Calculated properties

1. Zn0.875Mg0.125V2O4 (I41/a), randomly substituted solid solution: r2SCAN+U mean magnitude of ms(V) inside atomic spheres 1.50 μ_B
2. Ca4Ti3O10 (Pbca), (001) surface, ending in O over Ca: r2SCAN surface energy 0.92 J/m^2
3. Zn2TeSe (P3m1), Al on Zn's site, site 1b at 1/3 2/3 0.47, in the growth that favours it most: r2SCAN+rVV10 with HSE06 band edges formation energy ΔEf with the Fermi level at the center of the bandgap 0.06 eV
4. ZnIn4Ga (I422), (110) surface, ending in half a plane of In over In: r2SCAN out-of-plane displacement of outer indium atoms (positive away from the slab centre) -0.37 Å